DFT results

formula  space group  system  functional  result
Hf2PtSe4Te2  Cm, monoclinic  -  SCAN  directionally averaged hole effective mass (harmonic mean) 0.249 m_e
V2Co2Zn  P4/mbm, tetragonal  neutral vanadium-on-zinc antisite, 30-atom supercell, referenced to the pure elements  GGA-PBEsol  formation enthalpy 0.81 eV